compound  space group  system  theory  remark  result
tetragonal Co4Fe  I4/m, #87  -  r²SCAN  doubtful: it includes the strain energy of another functional's geometry  heat of formation -0.02 eV per atom
orthorhombic ordered MoAs0.5P0.5  Pmm2, #25  m/n superlattice, m = 4, n = 4  r²SCAN  -  cell volume per atom 15.3 Å^3/atom